We ran r²SCAN + Kubo-Greenwood on PBEsol geometries on randomly distributed Al vacancies in ruthenium aluminide (RuAl) in Pm-3m (11.8 defects per 100 lattice sites, i.e. 24% of the Al sublattice, static lattice, directionally averaged) (remark: not checked against measurements; run without spin, though such a defect may be magnetic) and found that its residual resistivity is 81.3 μΩ cm and its residual resistivity per defect concentration is 6.9 μΩ cm per % of sites.

We ran B2GP-PLYP-D3(BJ)//ωB97X-D3(BJ) on the gas-phase dissociative ionization e⁻ + FeMe → Fe + CH3⁺ + 2 e⁻ (remark: not checked against measurements; spin-contaminated) and found that its thermochemical threshold energy at 0 K is 11.23 eV.

We ran HSE06 ΔSCF on r²SCAN geometries on a metal with a share of the trapped electrons at an O vacancy holding one H (charge -1; with two electrons trapped on metals) in amorphous GaZnO_x (Ga/Zn = 1/2) (remark: not checked against measurements; a learned potential made the glass; some sites include a lasting rearrangement of the glass; most sites are probably less stable than at charge +1) and found that its scatter (1σ) of the core-level Ga 2p binding-energy shift (over 4 sites where that is Ga) is 0.23 eV.

We ran r²SCAN+rVV10 on a free-standing (100) slab of tetragonal (P42/nmc) ZrO₂ with 7 cation layers (hkl relative to a 3.6 Å × 3.6 Å × 5.2 Å cell, unpassivated) (remark: not checked against measurements) and found that its mean bond length in cation layer 1 (counted from the surface, mean of both faces) is 2.119 Å, its mean bond length in cation layer 2 (counted from the surface, mean of both faces) is 2.157 Å, its mean bond length in cation layer 3 (counted from the surface, mean of both faces) is 2.119 Å and its mean bond length in cation layer 4 (counted from the surface, mean of both faces) is 2.179 Å.